Calculated properties

With DFT (r2SCAN), we obtain for Ru7Mo (P-6m2) an imaginary part of the interband dielectric function at 3 eV of 34 and an imaginary part of the interband dielectric function at 5 eV of 10.

Calculations on AuYGe (P63mc) with DFT (r2SCAN) yield an imaginary part of the interband dielectric function at 0.5 eV of 13, an imaginary part of the interband dielectric function at 0.75 eV of 11, an imaginary part of the interband dielectric function at 1 eV of 11, an imaginary part of the interband dielectric function at 1.25 eV of 14, an imaginary part of the interband dielectric function at 1.5 eV of 19 and an imaginary part of the interband dielectric function at 2 eV of 43.

With DFT (r2SCAN), we obtain for Nb2ZrGe2 (P4/mbm) an imaginary part of the interband dielectric function at 3 eV of 17 and an imaginary part of the interband dielectric function at 5 eV of 13.

With DFT (r2SCAN), we obtain for PdSc2Si3 (P6/mmm) an imaginary part of the interband dielectric function at 0.5 eV of 28, an imaginary part of the interband dielectric function at 0.75 eV of 26, an imaginary part of the interband dielectric function at 1 eV of 15, an imaginary part of the interband dielectric function at 1.25 eV of 21, an imaginary part of the interband dielectric function at 1.5 eV of 26 and an imaginary part of the interband dielectric function at 2 eV of 22.

With DFT (r2SCAN), we obtain for PtNi (I41/amd) an imaginary part of the interband dielectric function at 0.5 eV of 141, an imaginary part of the interband dielectric function at 0.75 eV of 60, an imaginary part of the interband dielectric function at 1 eV of 43, an imaginary part of the interband dielectric function at 1.25 eV of 40, an imaginary part of the interband dielectric function at 1.5 eV of 40 and an imaginary part of the interband dielectric function at 2 eV of 24.

With DFT (r2SCAN), we obtain for Ni2Ca3Ge4 (C2/m) an imaginary part of the interband dielectric function at 0.5 eV of 42, an imaginary part of the interband dielectric function at 0.75 eV of 24, an imaginary part of the interband dielectric function at 1 eV of 21, an imaginary part of the interband dielectric function at 1.25 eV of 22, an imaginary part of the interband dielectric function at 1.5 eV of 20 and an imaginary part of the interband dielectric function at 2 eV of 13.

With DFT (r2SCAN), we obtain for InAgMg2 (Pmm2) an imaginary part of the interband dielectric function at 0.5 eV of 72, an imaginary part of the interband dielectric function at 0.75 eV of 73, an imaginary part of the interband dielectric function at 1 eV of 57, an imaginary part of the interband dielectric function at 1.25 eV of 46, an imaginary part of the interband dielectric function at 1.5 eV of 43 and an imaginary part of the interband dielectric function at 2 eV of 22.

Calculations on InTa6Sb (Pm-3) with DFT (r2SCAN) yield an imaginary part of the interband dielectric function at 0.5 eV of 61, an imaginary part of the interband dielectric function at 0.75 eV of 34, an imaginary part of the interband dielectric function at 1 eV of 26, an imaginary part of the interband dielectric function at 1.25 eV of 26, an imaginary part of the interband dielectric function at 1.5 eV of 27 and an imaginary part of the interband dielectric function at 2 eV of 27.

Calculations on SnIn2 (Fm-3m) with DFT (r2SCAN) yield an imaginary part of the interband dielectric function at 0.5 eV of 137, an imaginary part of the interband dielectric function at 0.75 eV of 117, an imaginary part of the interband dielectric function at 1 eV of 75, an imaginary part of the interband dielectric function at 1.25 eV of 51, an imaginary part of the interband dielectric function at 1.5 eV of 33 and an imaginary part of the interband dielectric function at 2 eV of 18.

With DFT (r2SCAN), we obtain for Ni6WTa (Pmm2) an imaginary part of the interband dielectric function at 3 eV of 29 and an imaginary part of the interband dielectric function at 5 eV of 11.

Calculations on Au10Cu2Ca (Fmmm) with DFT (r2SCAN) yield an imaginary part of the interband dielectric function at 3 eV of 8.4 and an imaginary part of the interband dielectric function at 5 eV of 5.0.

With DFT (r2SCAN), we obtain for Ni7Pr2P4 (Pmn21) an imaginary part of the interband dielectric function at 3 eV of 9.9 and an imaginary part of the interband dielectric function at 5 eV of 7.9.

With DFT (r2SCAN), we obtain for Ca5Ag4Au (P4/mmm) an imaginary part of the interband dielectric function at 3 eV of 3.9 and an imaginary part of the interband dielectric function at 5 eV of 3.1.

Calculations on HfYGe4 (Amm2) with DFT (r2SCAN) yield an imaginary part of the interband dielectric function at 0.5 eV of 58, an imaginary part of the interband dielectric function at 0.75 eV of 40, an imaginary part of the interband dielectric function at 1 eV of 37, an imaginary part of the interband dielectric function at 1.25 eV of 32, an imaginary part of the interband dielectric function at 1.5 eV of 29 and an imaginary part of the interband dielectric function at 2 eV of 19.

With DFT (r2SCAN), we obtain for Cu2GeTe2S (Imm2) an imaginary part of the interband dielectric function at 3 eV of 7.6 and an imaginary part of the interband dielectric function at 5 eV of 7.7.

With DFT (r2SCAN), we obtain for Ir4Nb3Mg (P4/mmm) an imaginary part of the interband dielectric function at 0.5 eV of 59, an imaginary part of the interband dielectric function at 0.75 eV of 32, an imaginary part of the interband dielectric function at 1 eV of 14, an imaginary part of the interband dielectric function at 1.25 eV of 9.8, an imaginary part of the interband dielectric function at 1.5 eV of 14 and an imaginary part of the interband dielectric function at 2 eV of 27.

Calculations on CaCu (R-3m) with r2SCAN+rVV10 yield an imaginary part of the interband dielectric function at 0.5 eV of 63, an imaginary part of the interband dielectric function at 0.75 eV of 35, an imaginary part of the interband dielectric function at 1 eV of 15, an imaginary part of the interband dielectric function at 1.25 eV of 16, an imaginary part of the interband dielectric function at 1.5 eV of 12 and an imaginary part of the interband dielectric function at 2 eV of 4.7.

Calculations on GaIrTa (P-62m) with DFT (r2SCAN) yield an imaginary part of the interband dielectric function at 3 eV of 25 and an imaginary part of the interband dielectric function at 5 eV of 15.

Calculations on YCaBa2Te4 (P2/m) with r2SCAN+rVV10 yield an imaginary part of the interband dielectric function at 3 eV of 3.6 and an imaginary part of the interband dielectric function at 5 eV of 8.5.

With DFT (r2SCAN), we obtain for NbMo4Ir5 (P4/mmm) an imaginary part of the interband dielectric function at 3 eV of 29 and an imaginary part of the interband dielectric function at 5 eV of 13.

Calculations on Ag4RhMg5 (P4/mmm) with DFT (r2SCAN) yield an imaginary part of the interband dielectric function at 3 eV of 6.5 and an imaginary part of the interband dielectric function at 5 eV of 2.9.

Calculations on Cu2NpLiP2 (P-3m1) with DFT (r2SCAN) yield an imaginary part of the interband dielectric function at 0.5 eV of 10, an imaginary part of the interband dielectric function at 0.75 eV of 11, an imaginary part of the interband dielectric function at 1 eV of 12, an imaginary part of the interband dielectric function at 1.25 eV of 13, an imaginary part of the interband dielectric function at 1.5 eV of 15 and an imaginary part of the interband dielectric function at 2 eV of 15.

With r2SCAN+rVV10, we obtain for Sn2SrSe4 (Cmcm) an imaginary part of the interband dielectric function at 3 eV of 11 and an imaginary part of the interband dielectric function at 5 eV of 11.

Calculations on rocksalt yttrium phosphide (Fm-3m) with DFT (r2SCAN) yield an imaginary part of the interband dielectric function at 0.5 eV of 0.38, an imaginary part of the interband dielectric function at 0.75 eV of 0.83, an imaginary part of the interband dielectric function at 1 eV of 7.7, an imaginary part of the interband dielectric function at 1.25 eV of 10, an imaginary part of the interband dielectric function at 1.5 eV of 11 and an imaginary part of the interband dielectric function at 2 eV of 10.